First-principles data

Within PBEsol, Cs2AgRhCl6 [P-3m1] (-2% biaxial strain in the (10-10) plane) is found to have a volume per atom of 27.7 Å³/atom.

Within MACE-MPA-0 (machine-learned potential), trigonal HfCrC [P3m1] is found to have a bulk modulus B_0 of 168 GPa.

tetragonal MgIr2Ga [P4/mmm] (+0.75% biaxial strain in the (100) plane) was studied in PBEsol, where its lowest optical-branch frequency at the BZ center (negative for an imaginary mode) equals 83.08 1/cm.

tetragonal LaPtZnAl2 [I4mm] was studied in PBEsol, where its electrical resistivity at 300 K equals 23.3 μΩ cm.